orthorhombic In₄AsP₃ [Amm2] by the study of doping limits (r2SCAN+rVV10, against HSE06's band edges) → E_CBM − E_pin for n-type doping -0.88 eV, EF − EV at the p-type doping limit -0.55 eV, min(n-type doping limit below CBM, p-type doping limit above VBM) -0.88 eV
CsSmZnTe3 [Cmcm] by the study of doping limits (r2SCAN+rVV10, against HSE06's band edges) → E_CBM − E_pin for n-type doping 0.25 eV, EF − EV at the p-type doping limit -0.25 eV, min(n-type doping limit below CBM, p-type doping limit above VBM) -0.25 eV
monoclinic LiErO₂ [P2₁/c] by the study of doping limits (r2SCAN, against HSE06's band edges) → E_CBM − E_pin for n-type doping 0.57 eV, EF − EV at the p-type doping limit 1.42 eV
hexagonal Sr₃GaN₃ [P6₃/m] by the study of doping limits (r2SCAN, against HSE06's band edges) → E_CBM − E_pin for n-type doping -1.397 eV, EF − EV at the p-type doping limit 1.02 eV
rhombohedral MgAl₂Te₄ [R-3m] by the study of doping limits (r2SCAN+rVV10, against HSE06's band edges) → E_CBM − E_pin for n-type doping 0.598 eV, EF − EV at the p-type doping limit 0.29 eV
K4ZnP2 [R-3m] by the study of doping limits (r2SCAN, against HSE06's band edges) → E_CBM − E_pin for n-type doping -0.76 eV, EF − EV at the p-type doping limit 0.72 eV, min(n-type doping limit below CBM, p-type doping limit above VBM) -0.76 eV
monoclinic Cu₂CdGeSe₃S [Cm] by the study of doping limits (r2SCAN+rVV10, against HSE06's band edges) → E_CBM − E_pin for n-type doping 0.37 eV, EF − EV at the p-type doping limit 0.06 eV, min(n-type doping limit below CBM, p-type doping limit above VBM) 0.06 eV
BN [F-43m] by the study of doping limits (r2SCAN, against HSE06's band edges) → E_CBM − E_pin for n-type doping 0.08 eV, EF − EV at the p-type doping limit -0.36 eV
rhombohedral In₃AlO₆ [R-3] by the study of doping limits (r2SCAN, against HSE06's band edges) → E_CBM − E_pin for n-type doping -1.39 eV, EF − EV at the p-type doping limit 0.95 eV, min(n-type doping limit below CBM, p-type doping limit above VBM) -1.39 eV
monoclinic Ag₂HgGeS₄ [Pc] by the study of doping limits (r2SCAN, against HSE06's band edges) → E_CBM − E_pin for n-type doping 0.25 eV, EF − EV at the p-type doping limit 0.36 eV, higher of the two doping limits, each measured into the gap from its band edge 0.36 eV
Cs₂NaSbCl₆ double perovskite by the study of doping limits (r2SCAN+rVV10, against HSE06's band edges) → E_CBM − E_pin for n-type doping 2.09 eV
cubic GeSi₇ [I-43m] by the study of doping limits (r2SCAN+rVV10, against HSE06's band edges) → E_CBM − E_pin for n-type doping -1.01 eV, EF − EV at the p-type doping limit -1.39 eV
argyrodite Cu₈SiS₆ by the study of doping limits (r2SCAN, against HSE06's band edges) → E_CBM − E_pin for n-type doping 1.17 eV, EF − EV at the p-type doping limit 0.09 eV, min(n-type doping limit below CBM, p-type doping limit above VBM) 0.09 eV
CsNdHgTe3 [Cmcm] by the study of doping limits (r2SCAN+rVV10, against HSE06's band edges) → E_CBM − E_pin for n-type doping 0.277 eV, EF − EV at the p-type doping limit -0.06 eV
monoclinic Na₄MgGe₂Se₆ [C2] by the study of doping limits (r2SCAN, against HSE06's band edges) → E_CBM − E_pin for n-type doping 1.30 eV, EF − EV at the p-type doping limit 0.48 eV, higher of the two doping limits, each measured into the gap from its band edge 1.30 eV
orthorhombic ErAsTe [Pnma] by the study of doping limits (r2SCAN, against HSE06's band edges) → E_CBM − E_pin for n-type doping -0.27 eV, EF − EV at the p-type doping limit -0.46 eV, min(n-type doping limit below CBM, p-type doping limit above VBM) -0.46 eV
orthorhombic Sm₂Se₂S [Cmcm] by the study of doping limits (r2SCAN+rVV10, against HSE06's band edges) → E_CBM − E_pin for n-type doping -1.21 eV, EF − EV at the p-type doping limit -0.49 eV
monoclinic Mg₆SeS₅ [C2/m] by the study of doping limits (r2SCAN, against HSE06's band edges) → E_CBM − E_pin for n-type doping 0.05 eV, EF − EV at the p-type doping limit 0.23 eV
stannite Cu2ZnGeS4 [I-42m] by the study of doping limits (r2SCAN+rVV10, against HSE06's band edges) → E_CBM − E_pin for n-type doping 0.84 eV, EF − EV at the p-type doping limit 0.18 eV, min(n-type doping limit below CBM, p-type doping limit above VBM) 0.18 eV
tetragonal CaCu₂O₄ [I4₁/a] by the study of doping limits (r2SCAN, against HSE06's band edges) → E_CBM − E_pin for n-type doping -1.55 eV, EF − EV at the p-type doping limit 0.57 eV, min(n-type doping limit below CBM, p-type doping limit above VBM) -1.55 eV
orthorhombic Ag₂CdGeS₄ [Pmn2₁] by the study of doping limits (r2SCAN, against HSE06's band edges) → E_CBM − E_pin for n-type doping 0.35 eV, EF − EV at the p-type doping limit 0.20 eV
SrMg2N2 [P-3m1] by the study of doping limits (r2SCAN, against HSE06's band edges) → E_CBM − E_pin for n-type doping 0.21 eV, EF − EV at the p-type doping limit 0.43 eV, higher of the two doping limits, each measured into the gap from its band edge 0.43 eV
orthorhombic Ga₂GeO₅ [Pnnm] by the study of doping limits (r2SCAN, against HSE06's band edges) → E_CBM − E_pin for n-type doping 0.35 eV, EF − EV at the p-type doping limit 2.23 eV
MgAl2GeN4 [I-42m] by the study of doping limits (r2SCAN+rVV10, against HSE06's band edges) → E_CBM − E_pin for n-type doping 1.56 eV, EF − EV at the p-type doping limit 2.06 eV, min(n-type doping limit below CBM, p-type doping limit above VBM) 1.56 eV